Calculated properties

With r²SCAN, we obtain for orthorhombic Nb₃TaCN in Imm2 a volume of 13.9 Å³/atom.
Calculations on Na2Bi2O2SSe in P4mm with r²SCAN+D3(BJ) yield a m_h* (harmonic average over directions) of 0.875 m_0.